{"formula": "BaPdCl6", "sg": "C2/c", "xc": "r2SCAN+rVV10", "mean electron effective mass [m_e]": 1.60}
{"formula": "HfSnF6", "sg": "Fm-3m", "xc": "DFT-r2SCAN", "mean electron effective mass [m_e]": 0.90}
{"formula": "Cl1 I1 Y1", "sg": "C2/m, monoclinic", "xc": "r2SCAN+rVV10", "mean electron effective mass [m_e]": 1.40}
{"formula": "Ac2 Co1 O6 Tl1", "sg": "P4mm, tetragonal", "xc": "r2SCAN+U", "mean electron effective mass [m_e]": 1.50}
{"formula": "H2 O3 Se1", "sg": "P2₁2₁2₁, orthorhombic", "xc": "r2SCAN+rVV10", "mean electron effective mass [m_e]": 1.50}
{"formula": "F6 Ge1 Ni1", "sg": "R3̄, rhombohedral", "xc": "r2SCAN+U", "mean electron effective mass [m_e]": 9.40}
{"formula": "P5 Tm1", "sg": "P2₁/m, monoclinic", "xc": "DFT-r2SCAN", "mean electron effective mass [m_e]": 0.48}
{"formula": "C₄H₁₃Cl₂N₅O₂", "sg": "C2/c, monoclinic", "xc": "r2SCAN+rVV10", "mean electron effective mass [m_e]": 7.50}
{"formula": "CsMgCl3", "sg": "P63/mmc", "xc": "r2SCAN+rVV10", "mean electron effective mass [m_e]": 0.38}
{"formula": "Cl1 Mo1 O4 Tb1", "sg": "C2/m, monoclinic", "xc": "DFT-r2SCAN", "mean electron effective mass [m_e]": 1.50}
{"formula": "Rb3ZnB5O10", "sg": "P21/c", "xc": "DFT-r2SCAN", "mean electron effective mass [m_e]": 0.55}
{"formula": "Np1 S8 Tl3 Tm3", "sg": "R3̄m, rhombohedral", "xc": "r2SCAN+rVV10", "mean electron effective mass [m_e]": 4.30}
{"formula": "PSI", "sg": "P212121", "xc": "r2SCAN+rVV10", "mean electron effective mass [m_e]": 2.10}
{"formula": "Ca5 F1 O12 V3", "sg": "P1̄, triclinic", "xc": "DFT-r2SCAN", "mean electron effective mass [m_e]": 22.00}
{"formula": "Br1 Cr3 I6 Te1", "sg": "P3m1, trigonal", "xc": "r2SCAN+U+rVV10", "mean electron effective mass [m_e]": 0.87}
{"formula": "Cr1 O6 P2", "sg": "C2/c, monoclinic", "xc": "r2SCAN+U", "mean electron effective mass [m_e]": 4.90}